Calculated properties

crystal; method; remark; 0 K thermochemical threshold energy [eV]
ionizing electron–P(OH)3 collision producing P(OH)2 + OH⁺ + 2e in the gas phase; ωB97M-V//ωB97X-D3(BJ); not checked against measurements; 17.50